compound, space group, theory, magnetic moment per atom [μB/atom]
RuLaF7, P21/c, r2SCAN+rVV10, 0.00